Simulation summary

With r²SCAN on r²SCAN+rVV10 geometries, we obtain for a C atom (in C11H10Co2O5; bonded to O and Co, and to 3 Co of the surface; one of 3 alike) of the adsorbed product of the step CCTBA → CO* + C11H10Co2O5* (CCTBA dissociates at its Co-C bond) on bare Co(0001) (coverage 1.19 per nm²) (remark: the product may have lower forms) an initial-state Bader charge of C (no core hole) of 0.56 e, a Q_Bader of C (final state, incl. core-hole charge) of -0.15 e, a local spin moment ms(C) in the ground state of -0.05 Bohr magnetons, a local spin moment of C in the presence of the core hole of -0.12 Bohr magnetons, an increase in the adsorbate's Bader electron population with the core hole (an overestimate of the charge transfer) of 1.05 and an initial-state ΔBE(C 1s) range across like atoms (max − min) of 0.07 eV.
With r²SCAN+rVV10, we obtain for a single Rh adatom on 0.25 ML N/Rh(111) (remark: not checked against measurements; the slab's magnetism may be an artefact; the added element's arrangement is assumed) a lowest-barrier direction's hop activation energy of 0.776 eV.
With rev-vdW-DF2//r²SCAN+rVV10, we obtain for the reaction HF(g) → F(surface) + 1/2 H2(g) on initially bare Ag(111), after adsorbing 6.9 F per nm² (0.86 nm² cell) (remark: r2SCAN+rVV10 missed its lab check) a coverage-averaged reaction energy, 0 → this coverage of 0.32 eV.
With r²SCAN+rVV10, we obtain for the reaction Si-O + CH3OH → Si-OCH3 + H-O of one molecule with one Si-O bond in Si40O40N18C10H14 model of amorphous SiOCN with 11 at.% hydrogen (at one 1.68 Å bond picked for a low product, with the attacked Si bonded to 2 O, 1 N and 1 C, and the leaving O to 2 Si at an angle of 153° to the bond) (remark: the glass is a bond-switching model) a ΔE_ZPE (free gas + empty glass → pre-reactive complex) of 0.04 eV, a zero-point correction to ETS, with the free gas and the empty glass as reference of 0.00 eV and a zero-point contribution to the energy of reaction (referenced to the isolated molecule and pristine glass) of 0.08 eV.